First-principles data

When HfMoN$_{2}$ (P$\bar{6}$, #174) is calculated with GGA-PBEsol, the E$_{form}$ is -1.17 eV/atom.

When TaNb$_{3}$BC$_{3}$ (Cm, #8) is calculated with SCAN (remark: doubtful: it includes the strain energy of another functional's geometry), the mixing energy relative to TaNb$_{3}$B$_{4}$ and TaNb$_{3}$C$_{4}$ in the Cm structure is 486.8 meV atom⁻¹.

When WAl (P4/nmm, #129) is calculated with GGA-PBEsol, the resistivity–mean free path product in the basal plane is 10.87 10⁻¹⁶ Ω m² and the c-axis resistivity scaling figure of merit (ρ$_{0λ}$) is 26.92 10⁻¹⁶ Ω m².

When PtPd$_{5}$ (P$\bar{6}$m2, #187) is calculated with HSE, the computed energy gap is 0.00 eV.

We ran SevenNet-l3i5 (machine-learned potential) on MnP-type nickel monosilicide (Pnma, #62) (-2% uniaxial strain parallel to [100]) and found that its frequency of the lowest Γ-point optical mode (negative values denote imaginary frequencies) is 117.3 cm-1.

We ran GGA-PBEsol on KRbHgTe (F$\bar{4}$3m, #216) and found that its refractive index at a wavelength of 193 nm is 1.667, its k (193 nm) is 1.282, its polarization-averaged long-wavelength refractive index is 2.599 and its extraordinary minus ordinary refractive index is 0.000.

We ran r²SCAN on Sr$_{2}$N$_{2}$Cl (C2/c, #15) (-3% (001) biaxial strain) and found that its frequency of the lowest Γ-point optical mode (negative values denote imaginary frequencies) is 91.75 cm-1.

When HgInBiSe (R3m, #160) is calculated with DFT-LDA, the average volume per atom is 32.2 Å^3/atom.

When CaMgPd2Ge2 (P-3m1) is calculated with MS2, the density of states within about 0.2 eV of the Fermi energy is 0.414 states/eV per atom.

We ran GGA-PBEsol on Ga$_{5}$AlN$_{6}$ (Cmmm, #65) (+2% (001) biaxial strain) and found that its energy difference ΔE with respect to the unstrained lattice is 7.997 meV atom⁻¹ and its average in-plane normal stress (+ tensile, − compressive) is 6.635 GPa.

When NaLuO2 (P63/mmc) is calculated with N12, the average volume per atom is 13.2 Å^3/atom.

We ran DFT-LDA on inverse Heusler Mn$_{2}$FeAl (remark: doubtful) and found that its density of states within about 0.2 eV of the Fermi energy is 1.419 states/eV per atom, its ⟨v$_{F}$⟩ is 1.238 10⁵ m/s, its spin polarisation of the electronic states near the Fermi level is 62.44 % and its largest atomic spin magnetic moment is 1.454 μB.